With r²SCAN, we obtain for tetragonal SrCrO2 (P4/mmm, tetragonal) (remark: not the ground state) a magnetization M of 0.99 μB/atom.

Calculations on EuNi2In2 (C2/m) with PBEsol+SOC yield a magnetization M of 1.35 μB/atom.

With r²SCAN, we obtain for FeCu12In3 (P4/mmm) a magnetization M of 0.18 μB/atom.

Calculations on tetragonal Ti8CoPd3 (P4/mmm, tetragonal) with GGA-PBEsol yield a magnetization M of 0.00 μB/atom.

Calculations on cubic Mn6FeInO2 (Fm-3m, cubic) (-3.6% equibiaxial strain in (001)) with MVS yield a magnetization M of 2.48 μB/atom.

With DFT-LDA, we obtain for TiCu2Al (P4/mmm) a magnetization M of 0.00 μB/atom.

Calculations on monoclinic SnReSe4 (C2/m, monoclinic) with DFT-LDA yield a magnetization M of 0.11 μB/atom.

With DFT-LDA, we obtain for tetragonal Ti2MnPd2CoAl2 (P-4m2, tetragonal) (remark: doubtful) a magnetization M of 0.00 μB/atom.